crystal; symmetry; case; method; remark; result
InScO3; P3m1; -; GLLB-SC; -; computed lowest direct bandgap 4.293 eV
Na2LaYO4; C2/m; -3% uniaxial strain along [100], other dimensions held; LDA (VWN); -; computed band gap Eg 4.0 eV
MgSn2O4; C2/m; -; LDA; -; energy difference ΔE with respect to the Imma phase 36.22 meV atom⁻¹
Ca3CdO4; P4/mmm; -; GGA-PBEsol; without LO-TO splitting; top zone-centre optical mode 479 cm^-1
NiAuAg6In4; Cm; -2% biaxial strain in the (010) plane; LDA; -; density of states within about 0.4 eV of the Fermi energy 0.358 states/eV per atom
LaBi2FeO6; R3; at 20 GPa; WC; -; maximum local spin moment 3.659 Bohr magnetons
Ru5Rh; P-6m2; -; GGA-PBE; -; density of states within about 0.2 eV of the Fermi energy 0.885 states/eV per atom
Al3GaSb2As2; Fmm2; -; GGA-PBEsol; -; atomic volume 27 Å³/atom